{"formula": "outward diffusion of H at the Ru(10-11) surface", "case": "the most weakly bound atom of an adsorbed layer of 15.1 H atoms/nm² (10 per cell), with the others left on the surface, from its most stable site 2.15 to 4.3 Å deep to that up to 2.15 Å deep", "xc": "RPBE on rescaled rev-vdW-DF2 geometries", "remark": "not checked against measurements; not the effective barrier, as the route passes a lower minimum that would trap the atom", "energy of the saddle point relative to the starting site (without zero-point energy) [eV]": 0.55}
{"formula": "niobium", "sg": "Im-3m", "case": "complex formed by O at an interstitial site and a vacancy (O_i–V_Nb)", "xc": "r2SCAN + defect scattering theory", "residual resistivity in the dilute limit [μΩ cm per at.%]": 7.61}
{"formula": "bare amorphous Al2O3", "case": "one impact of a neutral 25 eV Ar atom, incident along the normal, on a line that passes 0.83 Å from O 1.5 Å below the top and 1.21 Å from Al 1.9 Å below the top, slab at 0 K, depths below the host's highest atom, negative above it", "xc": "r2SCAN molecular dynamics", "remark": "one trajectory, not a mean; a learned potential made the glass", "kinetic energy of the slab (at 48.3 fs) [eV]": 12.34, "kinetic energy of the slab (at 86.6 fs) [eV]": 8.26, "kinetic energy of the slab (at 136.4 fs) [eV]": 9.21, "kinetic energy of the slab (at 154.8 fs) [eV]": 8.80, "kinetic energy of the slab (at 173.2 fs) [eV]": 8.15, "kinetic energy of the slab (at 206.9 fs) [eV]": 7.88}
{"formula": "amorphous multicomponent oxide with In, Ga and Zn cations in a mole ratio of 10:1:1", "case": "O atom (neighbours In at 2.13 Å (which has 5 O), In at 2.14 Å (5 O), In at 2.29 Å (5 O), In at 2.29 Å (5 O); 2.79 Å from the defect) at an O vacancy (charge +2; the missing O was bonded to 3 In and 1 Zn; nearest metals In at 2.0 Å, Zn at 2.2 Å, In at 2.2 Å, In at 2.9 Å and Zn at 3.1 Å)", "xc": "r2SCAN with half a core hole", "remark": "such values missed their lab check; a learned potential made the glass; includes a lasting rearrangement of the glass", "shift of the onset of the O K-edge absorption (relative to the same atom without the defect) [eV]": 0.28, "shift of the centroid of the O K-edge absorption (relative to the same atom without the defect) [eV]": -0.13}
{"formula": "MgZnO2 in space group Pmc2₁ with 3.12% Ga substitution on the Mg sublattice, 6.6×10²⁰ cm⁻³", "case": "ordered-alloy model without spin-orbit coupling, periodic arrangement of neutral dopant atoms, undoped bulk r2SCAN cell dimensions", "xc": "TASK on r2SCAN geometries", "remark": "not checked against measurements", "shift of the valence band edge on doping (aligned at the host's cores) [eV]": -0.014, "spectral weight kept by the valence band edge [%]": 97, "share of the valence band edge on Ga [%]": 0.0, "shift of the conduction band edge on doping (aligned at the host's cores) [eV]": -0.150, "spectral weight kept by the conduction band edge [%]": 97, "share of the conduction band edge on Ga [%]": 3.0}
{"formula": "Si vacancy near the Si2N2O/Si(001) interface", "case": "site with 4 bonded Si neighbours, 9.0 Å into Si from interface 2", "xc": "r2SCAN", "remark": "one site in one model; shallow levels aren't counted; the defect moves or rebonds away from this site; a broken-symmetry spin state", "stable charge with the Fermi level at the VBM of Si [e]": 0.00, "stable charge with the Fermi level at the CBM of Si [e]": -2}
{"formula": "bare GaN(10-10) surface", "case": "ordered monolayer of the carboxylic acid C19H38O2 (R-COOH → RCOO* + H*, R = octadecyl, H* on a surface anion), 2-molecule cell, 4.06 molecules/nm²", "xc": "rev-vdW-DF2", "remark": "this kind of calculation missed its lab check; such changes were mostly too negative", "change in work function on coating (the step in the vacuum level, with no band bending) [eV]": -1.02}
{"formula": "2H-WSe2:Si (P63/mmc, [Si] = 6.7×10²⁰ cm⁻³, 2.08% of Se sites)", "case": "bulk layered structure, periodically repeated neutral impurities, r2SCAN+rVV10 lattice of the pure host, spin-orbit coupling not included", "xc": "r2SCAN on r2SCAN+rVV10 geometries", "remark": "not checked against measurements; other states lie between the host-like edges", "computed change in the band gap on doping (between the host-like band edges) [eV]": 0.087}
{"formula": "Be-doped antipolar orthorhombic Pbca HfO2 with 3.12% Be on the cation sites and 1.56% charge-compensating O vacancies on the O sites", "case": "epitaxially strained to the (111) plane of the polar phase at 0% biaxial strain, in its own lowest-energy orientation, single Hf31BeO63 SQS", "xc": "r2SCAN+rVV10", "volume per cation site [Å³]": 32.95, "mean in-plane stress (positive if tensile) [GPa]": 1.1}
{"formula": "γ-InSe (R3m) with P on 3.12% of the Se sites (5.3×10²⁰ cm⁻³)", "case": "bulk layered crystal, periodic array of neutral dopants, site beside 3 In (in its layer's lower half, along z), at the undoped r2SCAN+rVV10 lattice, site symmetry 3m, no spin-orbit coupling", "xc": "TASK on r2SCAN+rVV10 geometries", "remark": "the same calculation in HSE06 missed its lab check; another form is close in energy, and other methods may prefer it", "computed change in the band gap on doping (between the host-like band edges) [eV]": -0.084}
{"formula": "4H-silicon carbide", "case": "complex formed by Si-site Al and O at an interstitial site (Al_Si–O_i), most favourable atomic arrangement for each defect charge", "xc": "r2SCAN", "remark": "not checked against measurements", "lowest principal value of the elastic dipole (positive if it expands the crystal) (charge +1, Fermi level at the valence band top) [eV]": 10.0, "middle principal value of the elastic dipole (positive if it expands the crystal) (charge +1, Fermi level at the valence band top) [eV]": 14.9, "highest principal value of the elastic dipole (positive if it expands the crystal) (charge +1, Fermi level at the valence band top) [eV]": 29.0}
{"formula": "CoAl", "sg": "Pm-3m", "case": "interstitial P, another low site, P next to 3 Co and 2 Al, host Co displaced off the lattice sites, 1.03 Å from the nearest ideal Co site", "xc": "RPBE on rescaled r2SCAN geometries", "remark": "not checked against measurements; run without spin, though r2SCAN would give the crystal moments; the small cell strains the interstitial, raising its energy", "relative energy (above r2SCAN's most stable site, which has P next to 4 Co and 4 Al; without zero-point energy) [eV]": 0.20}